Crystal; Space group; Theory; Remark; Formation energy [eV per atom]
Y2ScZn3; P4/mmm; GGA-PBEsol; -; -0.36
monoclinic CaSbS2Br; C2/m, #12; PBEsol+D3(BJ); doubtful: it includes the strain energy of another functional's geometry; -1.36